B1WC run on LiZnCdGaSe4 in I-4, +0.75% biaxial strain parallel to (110) finished: theoretical bandgap = 2.36 eV